First-principles data

compound & space group & case & functional & result \\
\hline
Rh5Al & Cmmm, no. 65 & (010) slab, 11.4 Å film & LDA & electronic density of states near the Fermi level (within about 0.2 eV) 1.203 states/eV per atom \\
Mg3Pd3Ga2 & Cmcm, no. 63 & (001) slab, 13.1 Å film & HSE & electronic density of states near the Fermi level (within about 0.2 eV) 0.284 states/eV per atom \\
Hf2TiMoN2 & Amm2, no. 38 & (010) slab, 3.7 Å film & optB88-vdW & electronic density of states near the Fermi level (within about 0.2 eV) 1.095 states/eV per atom \\
Ba2RhPdGa & P4/nmm, no. 129 & (100) slab, 8.9 Å film & r²SCAN & electronic density of states near the Fermi level (within about 0.2 eV) 0.535 states/eV per atom \\
Nb2Ru3Al & P4/mmm, no. 123 & - & HSE & electronic density of states near the Fermi level (within about 0.2 eV) 0.451 states/eV per atom \\
HgSbP & P3m1, no. 156 & - & optB86b-vdW & electronic density of states near the Fermi level (within about 0.2 eV) 0.298 states/eV per atom; mean magnitude of the group velocity on the Fermi surface 9.341 10⁵ m/s \\
Zr2Co2Sn & P4/mbm, no. 127 & (100) slab, 7.1 Å film & r²SCAN & electronic density of states near the Fermi level (within about 0.2 eV) 0.878 states/eV per atom \\
V3AsN & Cmcm, no. 63 & (110) slab, 8.8 Å film & HSE & electronic density of states near the Fermi level (within about 0.2 eV) 0.409 states/eV per atom \\